crystal	symmetry	case	lab value	method	result
monoclinic CaHPO₄	Cc, No. 9	-	CaHPO4 (monetite, P-1): density 2.929 g/cm³ (synthetic)	DFT-r2SCAN	density 2.98 g/cm³; energy above competing phases 22 meV/atom; cohesive energy 5.31 eV/atom
YPdTe	F-43m	(110) surface	-	r2SCAN+rVV10	work function 3.78 eV